First-principles data

TASK gives an In-vacancy defect near the interface of pseudomorphically strained In0.5Ga0.5As on InP(001) (in In0.5Ga0.5As, 5.1 Å from interface 1, bonded to 4 As atoms) (remark: one site in one model; shallow levels aren't counted; the defect moves or rebonds away from this site) a most stable defect charge state with the Fermi energy at the valence-band maximum of In0.5Ga0.5As of 1 e and a stable charge q at the In0.5Ga0.5As conduction-band edge Fermi level position of -3 e. DFT (r2SCAN) predicts that an In vacancy near the interface of Al2O3 on cation-terminated In0.5Ga0.5As(001) (0.3 Å deep in In0.5Ga0.5As from its bottom cation-terminated (001) interface with Al2O3 (interface 2), site with 2 As and 3 O nearest neighbors) (remark: one site in one model; shallow levels aren't counted; the defect moves or rebonds away from this site; includes a wider rearrangement of the stack) has a most stable defect charge state with the Fermi energy at the valence-band maximum of In0.5Ga0.5As of 1 e and a stable charge q at the In0.5Ga0.5As conduction-band edge Fermi level position of -1 e.